LDA predicts that a neutral carbon interstitial in rock-salt indium nitride [Fm-3m, No. 225] (32 atoms per supercell) has a density of states within about 0.4 eV of the Fermi level of 0.127 states/eV per atom.